Formula	Case	Method	Remark	Standard deviation over sites beside voids of the formation energy (charge 0, where H2 stays whole) [eV]
single H2 molecule in an interstitial position in amorphous 1:5 In-Zn oxide	E_C − E_F = 0 eV, reference: H2(g)	HISS	a learned potential made the glass; not checked against measurements	0.06